Computed values

(111) surface of germanium with every outermost atom terminated by a single hydrogen atom, etch step (*Ge)SiCl3 → *GeCl + SiCl2(g) (SiCl2 leaving), simulation box with 1.25 nm² in-plane area | HSE06-D3(BJ)//r2SCAN+rVV10 with a ωB97M-V cluster correction (remark: r2SCAN+rVV10 missed its lab check on barriers; the products lie above the transition state; the saddle covers only part of the step) | forward barrier height ΔE‡ 1.95 eV | overall E$_{a}$ (max. rise from any state to a later one, incl. desorption) 2.20 eV